1. NaPd3N (space group Pm-3m): r2SCAN volume per atom 14.4 Å3/atom
2. lithium tetrafluoroaluminate (space group C2/m, monoclinic): r2SCAN static dielectric constant 3.2
3. In$_{2}$Na (space group Cmcm, orthorhombic): PBEsol resistivity of a square wire of width 8 nm at room temperature 26.9 μΩ·cm
4. AgLiNa$_{2}$Te$_{2}$ (space group Ibam, orthorhombic): r2SCAN+rVV10 formation energy from the elements -0.81 eV atom⁻¹
5. GaNaSTe (space group Cc, monoclinic): r2SCAN+rVV10 volume per atom 26.3 Å3/atom
6. GaInO$_{3}$ (space group R3m, rhombohedral): HSE06 calculated band-gap energy 3.14 eV; vs experiment: GaInO3 (β-Ga2O3 type, C2/m): band gap = 3.3 eV (approximate)
7. BBaLiS$_{3}$ (space group P2$_{1}$/c, monoclinic): HSE06 calculated band-gap energy 3.04 eV
8. ScPdSn (space group P-62c): r2SCAN net magnetization 0.00 μB/atom
9. PbS$_{2}$Sn (space group P2$_{1}$/m, monoclinic): r2SCAN+rVV10 calculated band-gap energy 1.00 eV; vs experiment: PbS2Sn (Pnma): optical gap = 1.05 eV
10. BrCu$_{2}$La$_{2}$ (space group P$\bar{6}$m2, hexagonal): r2SCAN+rVV10 current spin polarization (I$_{maj}$ − I$_{min}$)/(I$_{maj}$ + I$_{min}$) 0.0 %
11. BaC$_{3}$Pt (space group P$\bar{3}$m1, trigonal): r2SCAN formation energy from the elements -0.20 eV atom⁻¹
12. full-Heusler Pd$_{2}$ScSn: r2SCAN density 8.94 g/cm³, decomposition energy (negative if stable) -36 meV per atom, cohesive energy E$_{c}$ 4.76 eV atom⁻¹, electronic density of states at the Fermi level N(E$_{F}$) 0.42 per eV per atom